Relaxed structures from a DFT study of atomic H adsorbed on Ru/Si-terminated CsCl-type RuSi(110) precovered with 14.4 F per nm²

They can include metastable forms and reference structures, such as a clean host or a free molecule. Learned potentials proposed many of the starting structures, and made any amorphous part.

A slab (F14HRu32Si32), relaxed in rev-vdW-DF2 with the first 32 atoms held:
79
Lattice="10.1525 0 0 -3.3842 9.5719 0 0 0 22.5" pbc="T T F"
Ru 0.846 1.196 6
Si 3.384 1.196 6
Ru 5.922 1.196 6
Si 8.46 1.196 6
Si 0 3.59 6
Ru 2.538 3.59 6
Si 5.076 3.59 6
Ru 7.614 3.59 6
Ru -0.846 5.982 6
Si 1.692 5.982 6
Ru 4.23 5.982 6
Si 6.768 5.982 6
Si -1.692 8.375 6
Ru 0.846 8.375 6
Si 3.384 8.375 6
Ru 5.922 8.375 6
Si 0 0 8.072
Ru 2.538 0 8.072
Si 5.076 0 8.072
Ru 7.614 0 8.072
Ru -0.846 2.393 8.072
Si 1.692 2.393 8.072
Ru 4.23 2.393 8.072
Si 6.768 2.393 8.072
Si -1.692 4.786 8.072
Ru 0.846 4.786 8.072
Si 3.384 4.786 8.072
Ru 5.922 4.786 8.072
Ru -2.538 7.179 8.072
Si 0 7.179 8.072
Ru 2.538 7.179 8.072
Si 5.076 7.179 8.072
Ru 0.855 1.182 9.98
Ru 2.56 3.573 9.965
Ru 4.219 5.983 9.954
Ru 5.924 8.4 9.956
Ru 5.904 1.155 10.114
Si 0.054 3.484 10.13
Ru 7.577 3.659 10.129
Ru -0.888 5.975 10.114
Si 3.42 8.302 10.141
Ru 0.859 8.398 10.144
Si 8.443 1.224 10.19
Si 5.091 3.598 10.215
Si 1.687 5.998 10.201
Si -1.701 8.365 10.215
Si 3.341 1.243 10.263
Si 6.779 6.066 10.274
Ru 2.343 0.021 12.107
Ru -0.672 2.18 12.079
Ru 4.18 2.616 12.126
Si -1.336 4.475 12.148
Ru 1.032 4.668 12.074
Ru 5.395 5.276 12.129
Ru 2.804 6.942 12.122
Ru 4.415 9.436 12.107
Si 2.04 9.278 12.153
Ru 6.958 7.855 12.318
H 6.247 9.492 12.509
Si 1.752 2.406 12.643
Si 3.262 4.666 13.092
Si 4.89 7.343 13.326
F 7.822 4.896 13.376
F 4.532 0.073 13.494
F -0.587 7.039 13.642
F 6.092 2.343 13.702
Si 7.311 1.243 13.955
Si 0.585 5.96 13.992
F 1.744 2.264 14.27
F 8.549 2.294 14.262
F 1.79 7.019 14.374
Si -2.73 8.55 14.552
F -1.294 9.313 14.593
F 3.361 4.63 14.702
F 4.686 7.278 14.917
F 9.822 0.028 15.238
F 6.932 0.657 15.381
F 0.172 5.322 15.385
F -2.584 7.325 15.555

A slab (F14HRu32Si32), relaxed in rev-vdW-DF2 with the first 32 atoms held:
79
Lattice="10.1525 0 0 -3.3842 9.5719 0 0 0 22.5" pbc="T T F"
Ru 0.846 1.196 6
Si 3.384 1.196 6
Ru 5.922 1.196 6
Si 8.46 1.196 6
Si 0 3.59 6
Ru 2.538 3.59 6
Si 5.076 3.59 6
Ru 7.614 3.59 6
Ru -0.846 5.982 6
Si 1.692 5.982 6
Ru 4.23 5.982 6
Si 6.768 5.982 6
Si -1.692 8.375 6
Ru 0.846 8.375 6
Si 3.384 8.375 6
Ru 5.922 8.375 6
Si 0 0 8.072
Ru 2.538 0 8.072
Si 5.076 0 8.072
Ru 7.614 0 8.072
Ru -0.846 2.393 8.072
Si 1.692 2.393 8.072
Ru 4.23 2.393 8.072
Si 6.768 2.393 8.072
Si -1.692 4.786 8.072
Ru 0.846 4.786 8.072
Si 3.384 4.786 8.072
Ru 5.922 4.786 8.072
Ru -2.538 7.179 8.072
Si 0 7.179 8.072
Ru 2.538 7.179 8.072
Si 5.076 7.179 8.072
Ru 0.858 1.191 9.999
Ru 5.93 1.206 10.024
Ru 2.559 3.612 9.958
Ru 4.239 5.976 10
Ru 5.916 8.41 10.041
Si 3.38 1.311 10.112
Si 0.035 3.488 10.142
Ru 7.634 3.624 10.103
Ru -0.884 5.972 10.111
Si 3.412 8.285 10.123
Ru 0.857 8.421 10.09
Si 5.097 3.561 10.155
Si 1.673 6.043 10.206
Si 6.755 6.05 10.207
Si -1.641 8.412 10.249
Si 8.437 1.196 10.262
H 6.246 8.29 11.877
Ru 5.74 4.992 12.048
Ru 7.396 0.061 12.084
Ru 2.458 0.234 12.07
Ru -0.725 2.229 12.12
Ru 4.18 2.511 12.054
Si -1.361 4.512 12.149
Ru 1.05 4.659 12.064
Ru 2.683 7.094 12.053
Ru -2.542 7.351 12.238
Si 1.64 9.526 12.208
Si 1.741 2.425 12.831
Si 3.46 4.811 12.816
F 7.929 4.726 13.543
Si 5.805 6.757 13.63
F 0.871 9.38 13.696
F -0.694 6.867 13.814
F 4.567 7.869 13.751
Si -2.434 9.139 13.769
F 5.718 2.479 13.913
Si 6.978 1.405 13.975
Si 0.619 5.873 14.025
F 9.745 0.39 14.113
F 1.771 7.006 14.335
F 8.214 2.391 14.36
F 3.508 4.793 14.449
F 1.755 2.419 14.464
F 6.044 6.429 15.172
F -1.799 8.934 15.214
F 6.708 0.598 15.318
F 0.341 5.207 15.438

A slab (F14HRu32Si32), relaxed in rev-vdW-DF2 with the first 32 atoms held:
79
Lattice="10.1525 0 0 -3.3842 9.5719 0 0 0 22.5" pbc="T T F"
Ru 0.846 1.196 6
Si 3.384 1.196 6
Ru 5.922 1.196 6
Si 8.46 1.196 6
Si 0 3.59 6
Ru 2.538 3.59 6
Si 5.076 3.59 6
Ru 7.614 3.59 6
Ru -0.846 5.982 6
Si 1.692 5.982 6
Ru 4.23 5.982 6
Si 6.768 5.982 6
Si -1.692 8.375 6
Ru 0.846 8.375 6
Si 3.384 8.375 6
Ru 5.922 8.375 6
Si 0 0 8.072
Ru 2.538 0 8.072
Si 5.076 0 8.072
Ru 7.614 0 8.072
Ru -0.846 2.393 8.072
Si 1.692 2.393 8.072
Ru 4.23 2.393 8.072
Si 6.768 2.393 8.072
Si -1.692 4.786 8.072
Ru 0.846 4.786 8.072
Si 3.384 4.786 8.072
Ru 5.922 4.786 8.072
Ru -2.538 7.179 8.072
Si 0 7.179 8.072
Ru 2.538 7.179 8.072
Si 5.076 7.179 8.072
Ru 0.858 1.171 9.973
Ru 2.58 3.561 9.97
Ru 4.2 5.981 10.004
Ru 5.905 8.421 9.957
Ru 5.896 1.142 10.07
Si 0.075 3.474 10.132
Ru 7.601 3.584 10.117
Si 6.721 6.058 10.11
Ru 0.809 8.381 10.059
Si 3.347 1.231 10.219
Si 8.433 1.221 10.194
Ru -0.943 5.961 10.155
Si 1.686 6.016 10.175
Si 3.351 8.307 10.181
Si 5.115 3.642 10.262
Si -1.721 8.354 10.259
Ru 1.085 4.661 12.042
Ru 2.449 0.018 12.088
Ru -0.631 2.15 12.085
Ru 4.244 2.46 12.089
Si -1.28 4.437 12.147
Ru 5.921 5.19 12.095
Ru 2.578 7.066 12.137
Ru 4.355 9.457 12.088
Ru 6.904 7.746 12.271
Si 1.822 9.446 12.287
H 6.144 9.451 12.486
Si 1.8 2.377 12.623
Si 3.579 4.802 12.7
Si 4.751 7.282 13.151
F 7.864 4.785 13.422
F 6.151 2.39 13.761
F 4.767 0.029 13.87
F -0.565 6.825 13.923
Si 7.343 1.254 13.98
Si 0.685 5.806 14.064
F 1.979 2.317 14.241
F 8.622 2.283 14.232
F 3.735 4.595 14.315
F 1.868 6.912 14.395
Si -2.699 8.548 14.433
F -1.23 9.276 14.43
F 4.66 7.222 14.756
F 9.909 0.095 15.087
F 7.055 0.691 15.433
F 0.468 5.041 15.437
F 7.537 7.379 15.504

A slab (F14HRu32Si32), relaxed in rev-vdW-DF2 with the first 32 atoms held:
79
Lattice="10.1525 0 0 -3.3842 9.5719 0 0 0 22.5" pbc="T T F"
Ru 0.846 1.196 6
Si 3.384 1.196 6
Ru 5.922 1.196 6
Si 8.46 1.196 6
Si 0 3.59 6
Ru 2.538 3.59 6
Si 5.076 3.59 6
Ru 7.614 3.59 6
Ru -0.846 5.982 6
Si 1.692 5.982 6
Ru 4.23 5.982 6
Si 6.768 5.982 6
Si -1.692 8.375 6
Ru 0.846 8.375 6
Si 3.384 8.375 6
Ru 5.922 8.375 6
Si 0 0 8.072
Ru 2.538 0 8.072
Si 5.076 0 8.072
Ru 7.614 0 8.072
Ru -0.846 2.393 8.072
Si 1.692 2.393 8.072
Ru 4.23 2.393 8.072
Si 6.768 2.393 8.072
Si -1.692 4.786 8.072
Ru 0.846 4.786 8.072
Si 3.384 4.786 8.072
Ru 5.922 4.786 8.072
Ru -2.538 7.179 8.072
Si 0 7.179 8.072
Ru 2.538 7.179 8.072
Si 5.076 7.179 8.072
Ru 0.788 1.203 9.981
Ru 5.896 1.187 9.999
Ru 2.544 3.609 9.976
Ru 7.649 3.589 9.974
Ru -0.828 5.965 10.025
Ru 4.234 5.974 10.066
Si -1.642 8.41 10.138
Ru 0.862 8.384 10.074
Ru 5.944 8.379 10.081
Si 8.391 1.232 10.222
Si 3.345 1.265 10.166
Si 0.051 3.593 10.224
Si 5.128 3.594 10.164
Si 1.666 5.989 10.237
Si 6.765 6.016 10.216
Si 3.432 8.375 10.238
Ru 2.315 0.254 11.999
Ru 4.198 2.486 12.009
Ru -2.303 7.199 12.024
Ru 9.292 2.417 12.087
Ru 6.167 4.601 12.075
Ru 7.413 0.13 12.15
Ru 1.041 4.676 12.157
Ru 2.549 7.188 12.249
Si 1.521 9.454 12.301
Si 6.59 9.533 12.321
Si 3.611 5.001 12.438
H 6.388 6.319 12.447
Si -1.537 4.786 12.534
Si 6.782 2.332 13.067
Si 1.667 2.43 13.07
F -0.613 7.277 13.626
F 0.743 9.552 13.787
F 6.787 9.188 13.91
F 5.435 2.234 14.046
F 4.246 4.805 13.961
Si 0.975 6.921 14.006
F 0.356 2.248 14.104
F -1.619 4.953 14.152
F 5.466 7.075 14.157
Si 3.926 7.533 14.181
F 7.826 2.426 14.325
F 2.741 2.621 14.287
F 0.902 5.302 14.37
F 4.082 9.17 14.416
F 0.981 7.549 15.463
F 3.482 7.013 15.619

A slab (F14Ru32Si32), relaxed in rev-vdW-DF2 with the first 32 atoms held:
78
Lattice="10.1525 0 0 -3.3842 9.5719 0 0 0 22.5" pbc="T T F"
Ru 0.846 1.196 6
Si 3.384 1.196 6
Ru 5.922 1.196 6
Si 8.46 1.196 6
Si 0 3.59 6
Ru 2.538 3.59 6
Si 5.076 3.59 6
Ru 7.614 3.59 6
Ru -0.846 5.982 6
Si 1.692 5.982 6
Ru 4.23 5.982 6
Si 6.768 5.982 6
Si -1.692 8.375 6
Ru 0.846 8.375 6
Si 3.384 8.375 6
Ru 5.922 8.375 6
Si 0 0 8.072
Ru 2.538 0 8.072
Si 5.076 0 8.072
Ru 7.614 0 8.072
Ru -0.846 2.393 8.072
Si 1.692 2.393 8.072
Ru 4.23 2.393 8.072
Si 6.768 2.393 8.072
Si -1.692 4.786 8.072
Ru 0.846 4.786 8.072
Si 3.384 4.786 8.072
Ru 5.922 4.786 8.072
Ru -2.538 7.179 8.072
Si 0 7.179 8.072
Ru 2.538 7.179 8.072
Si 5.076 7.179 8.072
Ru 0.871 1.196 9.997
Ru 5.968 1.229 10.018
Ru 2.556 3.627 9.969
Ru -0.812 6.002 10.045
Ru 4.256 5.976 10.012
Ru 5.905 8.42 10.047
Si 3.385 1.316 10.119
Si 0.03 3.525 10.149
Si 5.093 3.545 10.135
Ru 7.66 3.664 10.107
Ru 0.874 8.437 10.088
Si 8.489 1.241 10.203
Si 1.705 6.051 10.228
Si 6.774 6.092 10.207
Si 3.425 8.255 10.169
Si -1.684 8.383 10.271
Ru 5.777 4.942 12.013
Ru 2.45 0.205 12.054
Ru 7.25 0.262 12.067
Ru -0.746 2.284 12.082
Ru 4.207 2.49 12.062
Ru 0.993 4.709 12.077
Ru 2.686 7.11 12.104
Si -1.489 4.622 12.229
Ru -2.401 7.127 12.205
Si 1.537 9.464 12.26
Si 1.754 2.459 12.779
Si 3.455 4.778 12.789
F 9.571 0.398 13.65
Si 5.88 6.702 13.58
Si -2.587 9.062 13.572
F 7.982 4.427 13.725
F 4.578 7.738 13.653
F 0.712 9.287 13.719
F -0.704 6.835 14.041
F 5.525 2.39 14.111
Si 0.625 5.853 14.107
Si 6.759 1.298 14.172
F 1.718 2.397 14.409
F 3.505 4.748 14.421
F 1.797 6.984 14.366
F 7.965 2.115 14.828
F 6.075 6.387 15.131
F -2.191 8.982 15.111
F 6.337 0.257 15.299
F 0.471 5.126 15.508
